r2SCAN+U predicts that BaCoO2 [P3121] has a magnetic moment per atom of 0.00 μB/atom.